Computed values

We ran B2GP-PLYP-D3(BJ)//ωB97X-D3(BJ) on the gas-phase dissociative ionization e⁻ + SiCl3(NEtMe) → SiCl3 + NEtMe⁺ (rearranged) + 2 e⁻ (remark: not checked against measurements) and found that its minimum energy thermochemically required for the reaction at 0 K is 9.32 eV.

When HfO₂ in the tetragonal P42/nmc phase with 6.25% silicon substitution on the cation sublattice (lattice-matched to the polar phase's (001) plane under -1% biaxial strain, own minimum-energy orientation, cation disorder from a single Hf₃₀Si₂O₆₄ SQS) is calculated with HSE06 on r2SCAN+rVV10 geometries (remark: not checked against measurements; the tetragonal cell is distorted, and is tetragonal only on average), the shift of the highest occupied level from its position in the polar Pca2_1 film, using anion alignment is -0.11 eV and the ΔE_CBM vs polar Pca21 film (anion alignment) is -0.04 eV.

We ran B2GP-PLYP-D3(BJ)//ωB97X-D3(BJ) on the gas-phase ion-pair formation e⁻ + Ru(EtCp)(CO)2 → Ru(CO)2⁺ + EtCp⁻ + e⁻ (remark: not checked against measurements) and found that its minimum energy thermochemically required for the reaction at 0 K is 10.31 eV.

We ran PBEsol on r2SCAN geometries on Ni diffusion via vacancies in Ta₂N (space group P3̄1m) (Ta-site substitutional–vacancy pair, vacancy also on the Ta site) (remark: not checked against measurements; activation energies built on it missed their lab check) and found that its migration energy in the (001) plane is 3.24 eV and its upper limit on the migration energy for diffusion in all three dimensions is 3.42 eV.